* amorphous In₂O₃ (a-In₂O₃), O atom (bonded to 3 In; 3.68 Å from the defect) at an O vacancy (charge 0; the missing O was bonded to 3 In; nearest metals In at 1.7 Å, In at 2.1 Å, In at 2.3 Å, In at 3.3 Å and In at 4.0 Å): r²SCAN (remark: not checked against measurements; a learned potential made the glass; the structure isn't a minimum in HSE06; it may ionize in a larger cell; with the core hole its sign may differ) initial-state O 1s core-level binding energy shift relative to the O average in the defect-free film -0.06 eV, initial-state chemical shift of the O 1s XPS binding energy from the same atom's defect-free value 0.05 eV